DFT results

crystal & system & functional & remark & result \\
\hline
gas-phase dissociative electron attachment e⁻ + SnMe3(OiPr) → SnMe2(OiPr)⁻ + CH3 & - & ωB97M-V//ωB97X-D3(BJ) & not checked against measurements & thermochemical threshold energy at 0 K 0.96 eV \\
freestanding 1T-HfS$_2$ monolayer with one Hf vacancy & - & r²SCAN+rVV10 & depends on the cell's size; not checked against measurements & formation energy when neutral (from hcp Hf) 7.92 eV; formation energy when neutral (Hf-rich) 7.92 eV; formation energy when neutral (S-rich) 2.71 eV \\
Si(100)-(2×1), with one Cl on each dimer atom & F atom (bonded to Si of the surface; F-surface Si 1.65 Å) of reacted NF3 (split into N (on Si) and 3 × F (on Si)), coverage 0.85 per nm² & r²SCAN ΔSCF on r²SCAN+rVV10 geometries & not checked against measurements; other products may be lower & core-level F 1s binding-energy shift (relative to F bonded to N in gaseous NF3) -3.43 eV; initial-state part of the F 1s shift (relative to F bonded to N in gaseous NF3) -0.80 eV; final-state (screening) part of the F 1s shift (relative to F bonded to N in gaseous NF3) -2.63 eV \\
gas-phase reaction SiMe3(OEt) → SiMe3(OH) + C2H4 & - & PBE0-D3(BJ) & - & magnitude of the transition state's imaginary frequency 1956 cm-1; C-H distance in the transition state (breaking bond) 1.374 Å; O-C distance in the transition state (breaking bond) 1.912 Å; O-H distance in the transition state (forming bond) 1.285 Å \\